Crystal & Symmetry & System & Method & Result \\
\hline
LuMgCu & P-62m & - & DFT (r2SCAN) & shear modulus 25 GPa; Young's modulus 68 GPa \\
TlSr$_{16}$Hf$_{7}$O$_{32}$ & P2/m & - & DFT (r2SCAN) & bulk modulus 124 GPa \\
HfV$_{3}$WOs & R3m & - & DFT (r2SCAN) & formation energy -0.3 eV per atom \\
YZr$_{3}$N$_{4}$ & Pm-3m & - & DFT (LDA) & magnetic moment 0.0 μB per atom \\
lutetium sulfide & R-3c & - & r2SCAN+rVV10 & magnetic moment 0.0 μB per atom \\
(02-21) Ru$_{3}$IrGaGe$_{3}$ surface & R3 & - & DFT (r2SCAN) & surface energy 1.9 J/m² \\
BiZrO4 & P-1 & - & hybrid DFT (HSE06) & volume 13 Å³ per atom \\
Ca$_{3}$Cu$_{2}$Ga$_{9}$ & Immm & - & DFT (r2SCAN) & volume 18 Å³ per atom \\
Na$_{17}$BaMg$_{18}$RhBi$_{17}$ & Cm & - & r2SCAN+rVV10 & bulk modulus 28 GPa \\
CuIrTe$_{4}$ & P2$_{1}$/c & - & r2SCAN+rVV10 & volume 23 Å³ per atom \\
Fe$_{14}$Ru$_{4}$IrGa$_{4}$Te$_{4}$ & P4/mmm & - & DFT (r2SCAN) & density 8.42 g/cm³; energy above competing phases 214 meV/atom; cohesive energy 4.37 eV/atom; states at Fermi level 0.60 per eV per atom \\
Cu2HgO4 & I41/a & - & r2SCAN+U+rVV10 & shear modulus 44 GPa; Young's modulus 121 GPa \\
AsS$_{2}$ & C222$_{1}$ & - & r2SCAN+rVV10 & density 2.90 g/cm³; energy above competing phases 159 meV/atom; cohesive energy 3.06 eV/atom \\
TaMn$_{6}$RuAs$_{2}$ & P4mm & - & DFT (r2SCAN) & density 8.61 g/cm³; energy above competing phases 78 meV/atom; cohesive energy 4.16 eV/atom; states at Fermi level 0.57 per eV per atom \\
BiTi$_{3}$O$_{6}$ & P-1 & neutral V$_{O}$, O-rich chemical potentials & DFT (r2SCAN) & formation energy 5.7 eV \\
(10-14) cesium nitrate surface & R-3c & - & r2SCAN+rVV10 & ionization energy 5.5 eV \\